Calculated properties

We ran PBEsol on C diffusion along the Σ7 (111) twist grain boundary in fcc Cu (remark: the same calculation in r2SCAN missed its lab check) and found that its segregation energy from its most stable site in bulk Cu (negative if bound) is -0.58 eV.